Simulation summary

a collision-limit estimate on PBE0-D3(BJ) with Lindemann falloff run on gas-phase reaction CHICO → CHI + CO (remark: not checked against measurements; a ground state's spin is unsure) finished: log10 of an upper bound on the rate constant in s⁻¹ at 300 °C, in 100 Pa of N2 = -14.2
DD-r2SCAN run on beta-trisilicon tetranitride (space group P63/m), point defect Ga_Si, net spin 1 μB at charge 0 and 0 μB at charge -1 (remark: from an extrapolated curve; such barriers missed their lab check, and real ones can be far lower) finished: classical hole-capture energy barrier from the crossing of the configuration-coordinate curves, initial charge -1 = 0.05 eV, Marcus barrier for hole capture in charge state -1 = 0.02 eV